Calculations on a freestanding Hf0.5Zr0.5O2 membrane with (001) faces and 6 cation layers, derived from the antipolar orthorhombic Pbca polymorph (indexed on a 10.0 × 5.2 × 5.1 Å cell, Hf and Zr in alternate planes, bare, doped with 2 La for Hf and 1 O vacancy per 53 Å² cell, dopants in the outermost cation layer) with r2SCAN+rVV10 (remark: not checked against measurements) yield an average effective coordination number (ECN) of lanthanum atoms of 4.85, an average La bond length of 2.370 Å, a mean net atomic charge of La from Bader analysis of 2.12 e, a closest La···La contact distance of 4.17 Å, a minimum La–oxygen vacancy separation of 2.27 Å and a bond-vector change averaged over bonds far from the dopants of 0.03 Å. With r2SCAN+rVV10, we obtain for a free-standing (001) film of 6 cation layers cut from polar orthorhombic (Pca21) ZrO2 (polar axis c, 1×2 cell, with 2 × (OH⁻ added on the positive face and H⁺ added on the negative face), doped with 2 La for Zr and 1 O vacancy per 53 Å² cell, dopants in the outermost cation layer at the polarization's negative face) (remark: not checked against measurements) an average effective coordination number (ECN) of lanthanum atoms of 5.25, an average La bond length of 2.388 Å, a mean net atomic charge of La from Bader analysis of 2.18 e, a closest La···La contact distance of 5.10 Å, a minimum La–oxygen vacancy separation of 2.52 Å and a bond-vector change averaged over bonds far from the dopants of 0.02 Å. Calculations on a free-standing (-111) film of 6 cation layers cut from monoclinic (P21/c) HfO2 (with 2 H2O taken up on each face, doped with 2 La for Hf and 1 O vacancy per 44 Å² cell, dopants in the middle layers) with r2SCAN+rVV10 (remark: not checked against measurements) yield an average effective coordination number (ECN) of lanthanum atoms of 6.6, an average La bond length of 2.404 Å, a mean net atomic charge of La from Bader analysis of 2.13 e, a closest La···La contact distance of 3.62 Å, a minimum La–oxygen vacancy separation of 1.61 Å and a bond-vector change averaged over bonds far from the dopants of 0.05 Å.